Simulation summary

* PdGdSb, (10-10) film, thickness: approx. 8 Å: HSE03 net magnetization 2.34 μB/atom
* K2AuCoO4 in Amm2, (010) surface, 6.6 Å film: r²SCAN+rVV10 net magnetization 0.25 μB/atom
* Co₁₆Ir₄Al₃Ti in P-43m, No. 215: revTPSS (remark: doubtful) net magnetization 1.12 μB/atom
* pyroxene-type FeGeO₃(001) surface, thickness t = 5.0 Å: HSE12 net magnetization 0.80 μB/atom
* FeCo3Ga2 in P4/mmm: TM net magnetization 0.87 μB/atom
* CuAgBiF8 in Cm: optB88-vdW net magnetization 0.00 μB/atom
* PtCuF₆(10-10) surface in R-3, No. 148, thickness t = 5.8 Å: HSE06 net magnetization 0.12 μB/atom
* Al₃PtMn₂ in P4/mmm, No. 123: HSE06 net magnetization 1.07 μB/atom
* AgCoF4 in Cmmm, (010) surface, 14.5 Å film: TASK (remark: not the ground state) net magnetization 0.67 μB/atom
* Bi₂RuMnP₂ in Pm, No. 6: r²SCAN net magnetization 0.58 μB/atom
* NiFeB₂(010) surface in P2₁/m, No. 11, thickness t = 4.5 Å: PBEsol net magnetization 0.18 μB/atom
* PdEuGe₃(100) surface in I4mm, No. 107, thickness t = 8.9 Å: PBEsol net magnetization 1.36 μB/atom